Computed values

zincblende GeSi, palladium substitutional on silicon (Pd(Si)), an ordered alloy, charge +1, spin 1/2, about C3v symmetry, nucleus: Ge with 3 Si at 2.39 to 2.42 Å and 1 Pd at 2.45 Å, 4.06 Å from the atom with the most spin, mean of 3 alike | hybrid DFT (HSE06) (remark: sensitive to the k-mesh; rough, as it's sensitive to the k-mesh; the isotropic part lacks core polarization) | principal ⁷³Ge hyperfine value (smallest in size) -2.31 MHz | principal ⁷³Ge hyperfine value (middle in size) -2.81 MHz | principal ⁷³Ge hyperfine value (largest in size) -7.86 MHz
diamond-cubic Ge (Fd-3m), Cu on Ge's site, at the measured lattice, charge 0, spin 1/2, about Cs symmetry, nucleus: Ge with 4 Ge at 2.44 to 2.45 Å, 3.96 Å from the atom with the most spin, mean of 2 alike | hybrid DFT (HSE06) (remark: probably depends on the cell's size; sensitive to the k-mesh; the isotropic part lacks core polarization) | principal ⁷³Ge hyperfine value (smallest in size) -2.24 MHz | principal ⁷³Ge hyperfine value (middle in size) -2.36 MHz | principal ⁷³Ge hyperfine value (largest in size) -5.58 MHz
rutile GeO2, cadmium substitutional on germanium (Cd(Ge)), charge 0, spin 1, about D2h symmetry, nucleus: Ge with 6 O at 1.84 to 1.91 Å, 3.48 Å from the atom with the most spin, mean of 4 alike | hybrid DFT (HSE06) (remark: the isotropic part lacks core polarization) | principal ⁷³Ge hyperfine value (smallest in size) 2.98 MHz | principal ⁷³Ge hyperfine value (middle in size) 3.42 MHz | principal ⁷³Ge hyperfine value (largest in size) 3.48 MHz